Computed values

amorphous ternary oxide containing gallium and zinc in a mole ratio of 1 to 1, O atom (bonded to 2 Ga and 1 Zn; 3.68 Å from the defect) at interstitial H (charge +1; as a hydroxyl; nearest metals Ga at 2.4 Å, Ga at 2.4 Å, Zn at 2.5 Å, Zn at 2.6 Å and Zn at 2.9 Å) | HSE06 on r2SCAN geometries (remark: such values missed their lab check; a learned potential made the glass) | quadrupole coupling C_Q of ¹⁷O: 5.76 MHz
AlN, Tc<sub>Al</sub> center, net spin 5 μB at charge -1 and 4 μB at charge -2 | r²SCAN (remark: such barriers missed their lab check, and real ones can be far lower) | classical capture barrier from the configuration-coordinate curves (electron capture at charge -1): 0.06 eV | Marcus capture barrier (electron capture at charge -1): 0.06 eV
amorphous Ni<sub>50</sub>Zr<sub>50</sub> with one Ni atom replaced by Hf, mean over sites | r²SCAN (remark: this method missed its lab check; a learned potential made the glass; some hops differ from the host atom's; only 1 site gave a value; sites were chosen for an easy hop of the host's atom) | activation energy of the vacancy hop relative to Ni's own (barrier difference less binding): -0.69 eV
AlP (F-43m) at a substitutional Ge doping level of 3.8×10²⁰ cm⁻³ (P-site dopant fraction x = 1.56%), periodic array of neutral dopants, at the undoped r2SCAN lattice, site symmetry 3m, no spin-orbit coupling | r²SCAN (remark: not checked against measurements; another form is close in energy, and other methods may prefer it) | magnetic moment per dopant: 1 μB | magnetic moment on Ge: 0.20 μB | magnetic moment on Ge's neighbors: 0.08 μB
decomposition of *Ir(CH<sub>2</sub>CHCH<sub>2</sub>)(CO)<sub>3</sub> to *Ir(CO)<sub>3</sub> and *CH<sub>2</sub>CHCH<sub>2</sub> on CO-modified Ir(111) (CO coverage 5.6 nm⁻²), 1.61 nm² cell | r2SCAN+rVV10//rev-vdW-DF2 (remark: the same calculation in rev-vdW-DF2 missed its lab check on clean surfaces' barriers; the barrier may be far too high, as the path may not begin at the reactant's lowest pose) | energy of the transition state relative to the gas-phase reactant: -2.74 eV | energy of the transition state less that on the clean surface, both relative to the gas: 1.27 eV
clean TiN(100), Si atom (in C3H9Si; bonded to 3 C, and to N of the surface) of the adsorbed product of the step SiMe3(NHSiMe3) → SiMe3* + NHSiMe3*, coverage 0.86 per nm² | r2SCAN ΔSCF on r2SCAN+rVV10 geometries (remark: not checked against measurements; the program warned about the relaxation's electronic state; the product may have lower forms; the hole is probably overscreened in this small cell) | core-level Si 2p3/2 binding-energy shift (relative to Si bonded to N and 3 C in gaseous SiMe3(NHSiMe3), after adding the adsorbate-free surface's work function): -1.47 eV | final-state (screening) part of the Si 2p3/2 shift (relative to Si bonded to N and 3 C in gaseous SiMe3(NHSiMe3), after adding the adsorbate-free surface's work function): -2.08 eV
bare Cu(100), ordered monolayer of the carboxylic acid C12H25NO2 (R-COOH → RCOO* + ½ H2, R = 11-aminoundecyl), 3.94 molecules per nm², 1 per cell | BEEF-vdW on rev-vdW-DF2 geometries (remark: not checked against measurements) | reaction energy per molecule (from the uncoated surface and the gas, negative if favourable): -1.33 eV | work function of the uncoated surface: 4.73 eV
a single Au adatom on W(100) | r2SCAN+rVV10 (remark: this method missed its lab check on barriers; the slab's magnetism may be an artefact) | hopping diffusion barrier in the easiest direction: 0.449 eV
(OH + H)/Si<sub>0.5</sub>Ge<sub>0.5</sub>(100) (one Si–OH and one Ge–H per dimer, alternate sides of the row), etch step (*Ge)2(*GeH)Si(OH) + HF(g) + H2O(g) → (*Ge)2SiF(OH) + *GeH2 + H2O(g) (HF breaking the Si-Ge dimer bond, with H2O as the proton's relay), at the Si that starts bonded to O at 1.66, Ge at 2.39, Ge at 2.39 and Ge at 2.46 Å, whose 2.46 Å bond breaks, 1.22 nm² cell | r2SCAN+rVV10 (remark: its k-points omit Γ, so the gap may be too wide; one random arrangement of the alloy) | highest occupied level of the slab (before the step, relative to vacuum): -4.72 eV | lowest unoccupied level of the slab (before the step, relative to vacuum): -3.23 eV | highest occupied level of the slab (after the step, with any gaseous product gone, relative to vacuum): -5.19 eV | lowest unoccupied level of the slab (after the step, with any gaseous product gone, relative to vacuum): -3.69 eV
one Pb atom on free-standing monolayer 1H-WSe2 with a vacancy of one W and three of its Se neighbours (cut from the upper face) | RPBE on r2SCAN+rVV10 geometries (remark: the same calculation in r2SCAN+rVV10 missed its lab check) | binding energy (at its deepest site, against the free atom, positive if bound): 2.29 eV | energy relative to the free atom (at the transition state for passing through): -1.07 eV | energy relative to an adatom on the pristine sheet (at its deepest site): -1.87 eV | energy relative to an adatom on the pristine sheet (at the transition state for passing through): -0.64 eV
amorphous HfO<sub>2</sub>/amorphous In<sub>3</sub>GaZn<sub>2</sub>O<sub>8</sub> heterostructure, O atom (bonded to 1 H at 1.05 Å, 1 Ga at 1.87 Å and 1 In at 2.14 Å; bonded to the added H; 5.9 Å into the amorphous In3GaZn2O8 from the interface) at interstitial H (charge +1; 6.2 Å into the amorphous In3GaZn2O8 from the interface) in a stack | HSE06 ΔSCF (remark: atoms' shifts narrowly missed their lab check; one small model of the interface) | core-level O 1s binding-energy shift (relative to the mean line inside the amorphous In3GaZn2O8 without the defect): 1.37 eV
gas-phase abstraction Cu(P(CH3)3)(acac) + O → Cu(P(CH2)(CH3)2)(acac) + OH, acac: acetylacetonate | PW6B95-D3(BJ)//ωB97X-D3(BJ) (remark: the same calculation in ωB97M-V missed its lab check on activation energies; the saddle lies below the separated products) | activation enthalpy at 298 K (from separated reactants, triplet path): -122.5 kJ/mol
silicon on the carbon site near the interface of nitrided SiO<sub>2</sub> on 4H-SiC(11-20), 3.8 Å into the 4H-SiC from interface 2, at a site bonded to 4 Si | HSE (remark: one site in one model) | net spin moment (charge state 0): 0.00 μB | length of the Si atom's shortest bond, to Si (charge state 0): 2.144 Å | intrinsic atomic orbital (IAO) charge of the Si atom (charge state 0): -0.27 e
a-InGaZnO<sub>4</sub>, O atom (bonded to 4 Zn; 2.85 Å from the defect) at an O vacancy with one H 2.2 Å away (charge -1; as H on metal; the missing O was bonded to 1 Ga and 2 Zn; the metals nearest to the vacant site are Zn at 1.6 Å, Ga at 1.7 Å, Zn at 1.7 Å, Zn at 2.7 Å and Zn at 3.3 Å) | r²SCAN (remark: not checked against measurements; a learned potential made the glass; it may ionize in a larger cell; metals trap two of the electrons, and in HSE06 such forms are almost never as stable as charge +1; without the cell's charged background, about 0.2 eV higher per unit of positive charge; with the core hole its sign may differ) | initial-state O 1s binding-energy shift (relative to its element's mean in the defect-free film): -0.57 eV | initial-state O 1s binding-energy shift (relative to the same atom without the defect): -0.33 eV
SnSSe/PtSe<sub>2</sub> heterobilayer (SnSSe on top, ordered Se-Sn-S from the bottom) under interlayer sliding from AbC AbC to AbC BcA stacking, sites lettered from the bottom, anions in capitals, strained to a common lattice | r2SCAN+rVV10 (remark: not checked against measurements) | lattice constant: 3.711 Å | biaxial strain of the PtSe2 layer: 0.63 % | biaxial strain of the SnSSe (Se-Sn-S from the bottom) layer: -0.69 % | magnitude of the electrostatic potential step across a lone SnSSe layer on this lattice: 0.303 V | change in the electrostatic potential step (vacuum above minus below): -95.6 mV | switchable 2D polarization (half the magnitude of the change in the vertical dipole per area): 0.423 pC/m
atomic Si adsorbed on Si-terminated Mo3Si(110) precovered with 17.7 F per nm², 1.35 nm² cell | r2SCAN+rVV10//rev-vdW-DF2 (remark: the same calculation in rev-vdW-DF2 missed its lab check on clean surfaces; the surface itself rearranges; the layer rearranges into a higher form than its reference, and a lower one may exist; an adsorbed state may be short-lived) | formation energy (against SiH4(g) and H2(g)): 3.04 eV | change in adsorption energy from the clean surface (positive if weaker): 3.56 eV